crystal & space group & functional & volume [Å³ per atom] \\
\hline
InAl5PAs5 & Pmm2 & PET-OMAD-S (machine-learned potential) & 23.3 \\